MACE-MPA-0 (machine-learned potential) gives NbCu2Zn3 in P4/mmm (remark: doubtful: it relaxed to a cell whose proportions differ from the given one's by over 8%; without LO-TO splitting) a highest zone-center phonon frequency of 218 cm-1. MACE-MPA-0 (machine-learned potential) gives C at the B position (CB) in tetragonal Rh₅TiSc₂B₂ in P4/mbm, tetragonal (1/8 substitution) a substitution energy of 2.11 eV. r²SCAN predicts that neutral Sr on the Ba site (SrBa) in cubic WCoSrBaO₆ in F-43m, cubic (40 atoms per supercell) (remark: not the ground state) has a density of states within about 0.4 eV of the Fermi level of 0.056 states/eV per atom, a spin polarisation near the Fermi level of -99.56 %, a net spin moment of the cell of 12 μB and a largest spin moment on one atom of 2.662 μB. HSE predicts that the (10-10) surface of CaLa2ZrO6 in R-3 (3.4 Å film) has an ionization energy of 5.37 eV. GGA-PBEsol predicts that Sn at the Ti position (SnTi) (site 2 of 2) in rhombohedral MnTi₄Se₈ in R-3m, rhombohedral (1/16 substitution) (remark: doubtful) has a substitution energy of 2.81 eV. MS-B86bl gives S at the Te position (STe) (3-fold site) in rhombohedral bismuth(III) telluride in R-3m, rhombohedral (1/21 substitution) (remark: doubtful: it includes the strain energy of another functional's geometry) a substitution energy of 0.12 eV. SCAN+rVV10 predicts that ZrRhAs in P31m has a density of states within about 0.4 eV of the Fermi level of 0.488 states/eV per atom. LDA predicts that the (101) tetragonal Ru₃MoSi₂ surface in P4/mmm, tetragonal (11.0 Å thick film) (remark: doubtful: it includes the strain energy of another functional's geometry) has a surface energy of 3.08 J/m2. PET-OMat-S (machine-learned potential) predicts that orthorhombic Ni₂Co₅Rh in Pmmn, orthorhombic has a bulk modulus of 165 GPa. HSE12s gives the (100) orthorhombic perovskite zinc metagermanate surface (5.1 Å thick film) an electron affinity of 4.08 eV. rVV10 gives monoclinic NbHf₂Te₆ in C2/m, monoclinic a formation energy of -0.59 eV/atom. GAM predicts that the neutral Ba vacancy (VBa) in tetragonal SnNi₂BaSb in P4/nmm, tetragonal (30 atoms per supercell) has a density of states within about 0.4 eV of the Fermi level of 0.725 states/eV per atom.